Task: estimate the DFT (LDA) result for the (001) surface plane of face-centered cubic metallic silver (6.1 Å film).
Answer: vacuum work function 4.69 eV
When it is measured, the work function is 4.64 eV (fcc, single crystal, (001) face).

Task: estimate the DFT-PBEsol result for the (110) surface plane of AgLi₂Ge (Fm3̄m, no. 225) (6.6 Å film).
Answer: vacuum work function 3.89 eV

Q: What does optB86b-vdW give for the (0001) surface plane of hcp palladium (P6₃/mmc, no. 194) (9.1 Å film)?
A: The vacuum work function is 5.51 eV.
Experimentally, Pd (fcc, Fm-3m) has a work function of 5.12 eV.

Task: estimate the DFT-PBE result for the (11-20) surface of Bh CoPt (P-6m2) (5.4 Å film).
Answer: vacuum work function 4.63 eV

Task: estimate the DFT-r2SCAN result for the (0001) surface plane of Ru₃Mo (P6₃/mmc, no. 194) (12.9 Å film).
Answer: vacuum work function 4.63 eV

Task: estimate the DFT-PBE result for the (110) surface of rock-salt SnSe (Fm-3m) (10.5 Å film).
Answer: vacuum work function 4.01 eV
Experiment gives SnSe (Pnma) a work function of 3.9 eV.

Q: What does DFT-PBEsol give for the (110) surface of FePtNi2 (Pmmm) (4.2 Å film)?
A: The vacuum work function is 5.22 eV.

Task: estimate the DFT-PBEsol result for the (110) surface plane of SnNiCoSi (P4mm, no. 99) (6.8 Å film).
Answer: vacuum work function 4.55 eV

Q: What does DFT (LDA) give for a (001)-cut slab of Al₂Cu₃ (about 10 Å thick ({103} on the underlying tetragonal axes))?
A: The vacuum work function is 4.67 eV.

Task: estimate the DFT-PBEsol result for the (100) surface plane of RhThSi₃ (I4mm, no. 107) (8.5 Å film).
Answer: vacuum work function 3.93 eV

Task: estimate the PBE+D3(BJ) result for the (101̄0) surface plane of Sn₆CuAu₅ (P3̄m1, no. 164) (7.5 Å film).
Answer: vacuum work function 4.27 eV

Q: What does DFT-PBEsol give for the (112̄0) surface plane of Nb₂SC MAX phase (6.5 Å film)?
A: The vacuum work function is 4.10 eV.

Q: What does DFT-PBE give for the (100) surface plane of Sn₂Au₂CuAg (Immm, no. 71) (6.0 Å film)?
A: The vacuum work function is 4.33 eV.

Q: What does DFT-PBEsol give for the (010) surface plane of RuWO₄ (Cmmm, no. 65) (10.3 Å film)?
A: The vacuum work function is 5.23 eV.

Q: What does LDA+U give for the (110) surface plane of CdZnO₂ (P4/mmm, no. 123) (4.5 Å film)?
A: The vacuum work function is 5.00 eV.

Task: estimate the DFT-r2SCAN result for the (100) surface of AgIn (C2/m) (12.2 Å film).
Answer: vacuum work function 4.16 eV

Q: What does DFT-PBE give for the (100) surface plane of NiPd₂RuGe₂ (P4/nmm, no. 129) (5.5 Å film)?
A: The vacuum work function is 4.36 eV.

Q: What does DFT-PBE give for the (101) surface plane of NiCoSi₄ (P4/mmm, no. 123) (9.2 Å film)?
A: The vacuum work function is 5.01 eV.

Q: What does revPBE give for the (010) surface plane of TiZrSi₄ (Amm2, no. 38) (7.2 Å film)?
A: The vacuum work function is 4.21 eV.

Task: estimate the DFT-r2SCAN result for antimony incorporated on the tellurium sublattice (site 4 of 4) in a sheet of Ga₃Te₂Se (25% Sb) (remark: doubtful).
Answer: vacuum work function 5.13 eV

Task: estimate the DFT-PBE result for the (010) surface plane of C54 titanium disilicide (12.3 Å film).
Answer: vacuum work function 4.58 eV
In the lab, TiSi2 (Fddd) shows a work function of 4.1 eV.

Task: estimate the rev-vdW-DF2 result for the (110) surface of WGeSi (I4mm) (9.2 Å film).
Answer: vacuum work function 4.60 eV

Task: estimate the DFT-PBEsol result for the (112̄0) surface plane of Ti₄C₃N (R3̄m, no. 166) (7.6 Å film).
Answer: vacuum work function 3.94 eV

Q: What does LAK give for magnesium incorporated on the antimony sublattice (site 2 of 3) in a sheet of BiSb₃S₃Te₃ (1 in 6) (remark: doubtful)?
A: The vacuum work function is 5.48 eV.